r²SCAN+rVV10//rev-vdW-DF2 predicts that surface-bound CHCHCHCHCHCH2CHC on aluminum-terminated θ-CuAl2(001) (remark: the same calculation in rev-vdW-DF2 missed its lab check) has a formation energy (against CH4(g) and H2(g)) of 9.22 eV.
HSE predicts that the Cl_O defect in a-In-Ga-Zn-O with a cation ratio of In:Ga:Zn = 1:2:1 (E_F = E_C, relative to ½Cl2 and ½O2, O site with neighbors Ga (1.84 Å), Ga (1.93 Å), In (2.10 Å) and Zn (2.30 Å) in the pristine host) (remark: a learned potential made the glass; not checked against measurements; one site in one model; includes a lasting rearrangement of the glass) has a formation energy (charge +1) of 2.29 eV.
RPBE//rev-vdW-DF2 gives Mo((CH3)3CN)Cl2 adsorbed on the Mo(110) surface (remark: the same calculation in rev-vdW-DF2 missed its lab check; a bond is so stretched that an adsorbate may be little more than its pieces; some starts fell apart, so it may be short-lived) a formation energy (against Mo(s), CH4(g), NH3(g), HCl(g) and H2(g)) of 1.49 eV.
HSE06 (relaxed in HSE06) predicts that O-site F in amorphous In-Ga mixed oxide ([In]:[Ga] = 1:1) (O site originally coordinated by two Ga (1.82, 2.01 Å) and two In (2.16, 2.20 Å), Fermi level at the CBM, relative to ½F2 and ½O2) (remark: a learned potential made the glass; not checked against measurements; one site in one model) has a formation energy (charge +1) of -0.86 eV and a formation energy (charge -1) of 1.08 eV.
r²SCAN+rVV10//rev-vdW-DF2 gives CHC(O)CHCCHC/Ru(0001) (remark: the same calculation in rev-vdW-DF2 missed its lab check) a formation energy (against CH4(g), H2O(g) and H2(g)) of 6.68 eV.
r²SCAN+rVV10//rev-vdW-DF2 predicts that Mo(HCl)(NH2)Cl on β-Mo2N(001) with both Mo and N atoms in the terminating layer (remark: the same calculation in rev-vdW-DF2 missed its lab check; some starts fell apart, so it may be short-lived) has a formation energy (against Mo(s), HCl(g), NH3(g) and H2(g)) of -2.81 eV.
DD-PBE0 gives interstitial O in amorphous InGaZnO4 of low density (5.53 g/cm³) (at a site where it rests at charge 0 as a peroxide ion, with O bonded to Zn at 2.05 Å, Zn at 2.05 Å, Zn at 2.35 Å, and O bonded to Zn at 2.14 Å, In at 2.20 Å, In at 2.26 Å, Fermi level at the conduction band minimum, against ½O2) (remark: a learned potential made the glass; not checked against measurements, and a related check on crystals missed; a single hole may be bound too weakly; one site in one model) a formation energy (charge -1) of -0.19 eV.
RPBE//rev-vdW-DF2 gives adsorbed NiI on Ni–Si-terminated NiSi(010) (lattice constants ordered b < a < c) (remark: the same calculation in rev-vdW-DF2 missed its lab check) a formation energy (against Ni(s), HI(g) and H2(g)) of -1.75 eV.
r²SCAN+rVV10//rev-vdW-DF2 gives N/Ti-terminated TiN(100) with adsorbed CH2NH2 (remark: the same calculation in rev-vdW-DF2 missed its lab check) a formation energy (against CH4(g), NH3(g) and H2(g)) of 0.81 eV.
rev-vdW-DF2 gives SiH/Ir(111) (remark: this method missed its lab check) a formation energy (against SiH4(g) and H2(g)) of -2.11 eV.
r²SCAN+rVV10//rev-vdW-DF2 predicts that CH3NC/Co(0001) (remark: the same calculation in rev-vdW-DF2 missed its lab check) has a formation energy (against CH4(g), NH3(g) and H2(g)) of 2.88 eV.
r²SCAN predicts that F on O's site in amorphous In-Ga-Zn oxide (In:Ga:Zn = 2:1:3) (at an O site originally bonded to Zn at 1.89 Å, In at 2.05 Å, In at 2.12 Å, Fermi level at the conduction band minimum, against ½F2 and ½O2) (remark: a learned potential made the glass; not checked against measurements; one site in one model; in a larger cell the conduction band may take its electrons; includes a lasting rearrangement of the glass) has a formation energy (charge -1) of 0.57 eV.
RPBE//rev-vdW-DF2 gives Al/Rh-terminated RhAl(110) with adsorbed Al(C2H5)F (remark: the same calculation in rev-vdW-DF2 missed its lab check) a formation energy (against Al(s), CH4(g), HF(g) and H2(g)) of -0.88 eV.
r²SCAN+rVV10//rev-vdW-DF2 gives PF adsorbed on Al/Ni-terminated NiAl(110) (remark: the same calculation in rev-vdW-DF2 missed its lab check) a formation energy (against HF(g), PH3(g) and H2(g)) of -1.57 eV.
optB88-vdW//rev-vdW-DF2 predicts that Si(CH3)3 adsorbed on Pt(111) (remark: the same calculation in rev-vdW-DF2 missed its lab check) has a formation energy (against CH4(g), SiH4(g) and H2(g)) of -1.01 eV.
DD-PBE0 predicts that the H2 interstitial in amorphous In-Zn oxide with a cation ratio of In:Zn = 1:1 (void-adjacent site average, E_F = E_CBM, vs. H2(g)) (remark: a learned potential made the glass; not checked against measurements) has a formation energy (charge 0, where H2 stays whole) of 0.28 eV.